DFT results

Formula, Symmetry, System, Theory, Remark, Result
TiRuZn, I4mm, -, ωB97X, -, calculated widest gap near the Fermi level 4.515 eV; calculated gap between filled and empty levels 4.515 eV
Sn2Se3, No. 164, "two-dimensional crystal, 2 layers", HSE06+D3(BJ), -, work function 5.01 eV
filled skutterudite EuFe4P12, -, -, r²SCAN, -, density of states within about 0.4 eV of the Fermi level 0.377 states/eV per atom; spin polarisation near the Fermi level 62.98 %; largest spin moment on one atom 6.334 μB
SrCu3 (11-20) surface, No. 166, 8.3 Å film, TASK, -, calculated band gap 0.00 eV
LaNi4Au, No. 187, "neutral La-site vacancy, 36-atom cell", PBEsol, -, spin polarisation near the Fermi level -31.21 %; net spin moment of the cell 7.036 μB; largest spin moment on one atom 0.398 μB
Y6Bi5Te (010) surface, No. 12, 13.2 Å film, HISS, -, density of states within about 0.2 eV of the Fermi level 0.271 states/eV per atom
MgHg2Se3 (100) surface, No. 44, 4.3 Å film, PBEsol, -, calculated smallest direct gap 1.642 eV
IrSnSe (110) surface, No. 14, 8.6 Å film, LAK, doubtful: it includes the strain energy of another functional's geometry, surface energy 1.01 J/m2